TcTeS (F-43m); r2SCAN+rVV10; magnetic moment: 0.0 μB/atom
Cu13Ge2 (P-1); r²SCAN; formation energy: 0.0 eV/atom
Ag3TaO4 (C2/c); HSE; theoretical least direct gap: 2.27 eV
YZr2VO8 (I-42m); r²SCAN; magnetic moment: 0.0 μB/atom